First-principles data

ZnPt$_2$ScLa (No. 119), (100) slab, 8.1 Å film by rev-vdW-DF2 → DOS within ~0.2 eV of E$_F$ 0.790 states/eV per atom
CeC$_2$, film, in (110) orientation,, about 10 Å thick by vdW-DF2 → DOS within ~0.2 eV of E$_F$ 2.291 states/eV per atom
PdMnYSi$_2$, film, in (100) orientation,, about 8 Å thick, with Re for the outermost Mn by DFT (PBEsol) → DOS within ~0.2 eV of E$_F$ 0.700 states/eV per atom, spin polarisation near the Fermi level -37.32 %, largest single-site spin moment (m$_{max}$) 1.055 Bohr magnetons
AuBi (P63/mmc), (10-10) surface, 7.9 Å film by DFT (r2SCAN) (remark: doubtful) → DOS within ~0.2 eV of E$_F$ 0.295 states/eV per atom
InV$_4$C$_2$As (No. 187) by r2SCAN+SOC → DOS within ~0.2 eV of E$_F$ 0.614 states/eV per atom
CuPt$_4$ (No. 87), (110) slab, 12.9 Å film by DFT (PBEsol) → DOS within ~0.2 eV of E$_F$ 1.371 states/eV per atom
InPu (No. 123) by PBEsol+SOC → DOS within ~0.2 eV of E$_F$ 2.108 states/eV per atom, largest single-site spin moment (m$_{max}$) 5.030 Bohr magnetons, maximum magnitude of the site-projected orbital moment 1.999 Bohr magnetons
Mg2LaInSi (I4mm), (100) surface, 8.8 Å film by DFT (r2SCAN) → DOS within ~0.2 eV of E$_F$ 0.689 states/eV per atom
Te (No. 221) by DFT (r2SCAN) → DOS within ~0.2 eV of E$_F$ 0.547 states/eV per atom, mean magnitude of the group velocity on the Fermi surface 16.08 10⁵ m/s
Mo8Cr (I4/mmm), (110) surface, 13.1 Å film by hybrid DFT (HSE06) → DOS within ~0.2 eV of E$_F$ 0.543 states/eV per atom
Zr$_2$CSi (No. 31), (100) slab, 9.6 Å film by DFT (r2SCAN) → DOS within ~0.2 eV of E$_F$ 0.328 states/eV per atom
InPtSr (No. 62), (010) slab, 6.8 Å film by TM → DOS within ~0.2 eV of E$_F$ 0.520 states/eV per atom
Sn$_2$ZnSr (No. 11), (010) slab, 11.3 Å film by WC → DOS within ~0.2 eV of E$_F$ 0.399 states/eV per atom
Mo$_6$Nb (No. 148) by hybrid DFT (HSE06) → DOS within ~0.2 eV of E$_F$ 0.403 states/eV per atom
Al$_2$Pt$_5$Y (No. 139) by optB88-vdW → DOS within ~0.2 eV of E$_F$ 0.219 states/eV per atom
TiNb2N3 (P-6m2) by DFT (r2SCAN) → DOS within ~0.2 eV of E$_F$ 0.386 states/eV per atom
Au$_3$V (No. 129), (100) slab, 6.2 Å film by r2SCAN+SOC → DOS within ~0.2 eV of E$_F$ 0.540 states/eV per atom
Ti$_4$SiC$_2$Sb (No. 187), (11$\bar{2}$0) slab, 4.7 Å film by DFT (r2SCAN) → DOS within ~0.2 eV of E$_F$ 0.561 states/eV per atom
Ni$_2$PdPt$_2$Fe$_5$ (No. 123) by DFT (PBEsol) → DOS within ~0.2 eV of E$_F$ 0.698 states/eV per atom, spin polarisation near the Fermi level -49.88 %, shear modulus (VRH average) 105.6 GPa, E$_{VRH}$ 272.9 GPa, elastic stiffness constant C$_{11}$ 420.2 GPa, elastic stiffness constant C$_{12}$ 82.90 GPa
IrMg$_2$Si$_2$ (No. 127), (100) slab, 12.4 Å film by MS1 → DOS within ~0.2 eV of E$_F$ 0.404 states/eV per atom
CaCo4In6 (I-42m), (001) surface, 9.5 Å film by DFT (r2SCAN) → DOS within ~0.2 eV of E$_F$ 0.566 states/eV per atom, largest single-site spin moment (m$_{max}$) 1.722 Bohr magnetons
InPdPtLa, film, in (10$\bar{1}$0) orientation,, about 8 Å thick, with Lu for the outermost La by hybrid DFT (HSE06) → DOS within ~0.2 eV of E$_F$ 0.477 states/eV per atom
B2 CdDy by rMS-RPBEl → DOS within ~0.2 eV of E$_F$ 4.620 states/eV per atom, mean magnitude of the group velocity on the Fermi surface 0.943 10⁵ m/s, spin polarisation near the Fermi level -82.86 %, largest single-site spin moment (m$_{max}$) 4.525 Bohr magnetons
CaCuIn2 (Cmcm), (010) surface, 16.0 Å film by BLYP → DOS within ~0.2 eV of E$_F$ 0.352 states/eV per atom
Sn$_5$AuP$_4$ (No. 139) by BEEF-vdW → DOS within ~0.2 eV of E$_F$ 0.401 states/eV per atom
Pt$_6$Ba$_2$GeAs (No. 166), (11$\bar{2}$0) slab, 10.0 Å film by HSEsol → DOS within ~0.2 eV of E$_F$ 0.254 states/eV per atom
MoAs2 (Cmc21) by MS1 → DOS within ~0.2 eV of E$_F$ 0.162 states/eV per atom
CuAu (No. 221), (110) slab, 10.8 Å film by DFT-LDA → DOS within ~0.2 eV of E$_F$ 0.341 states/eV per atom
Ni$_2$La$_2$Ca (No. 65), (100) slab, 8.3 Å film by MS-PBEl → DOS within ~0.2 eV of E$_F$ 0.958 states/eV per atom
FePt3Ni4 (Immm), (010) surface, 5.6 Å film by hybrid DFT (HSE06) → DOS within ~0.2 eV of E$_F$ 0.274 states/eV per atom, largest single-site spin moment (m$_{max}$) 3.647 Bohr magnetons
Ta$_4$CN (No. 12), (010) slab, 6.2 Å film by r2SCAN+D3(BJ) → DOS within ~0.2 eV of E$_F$ 0.710 states/eV per atom
Zn$_8$Ir (No. 139), (100) slab, 16.3 Å film by DFT (PBEsol) → DOS within ~0.2 eV of E$_F$ 0.332 states/eV per atom